DFT results

[rev-vdW-DF2] hydroxylated (101) face of α-cristobalite SiO2 with 4.9 OH nm⁻² present as single silanols, band of the antisymmetric Si-O stretch of O bonded to two Si (one mode per cell) at the reacting site after the step O-SiMe3* + Si2Cl6 → O-Si(SiCl3)Cl2* + SiMe3Cl (earlier: SiMe3(NMe2) binds at O-H and loses NMe2 as HNMe2; SiCl3 = trichlorosilyl), 1.6 nm² supercell (remark: the product may have lower forms): average length of the bonds undergoing the stretching vibration = 1.633 Å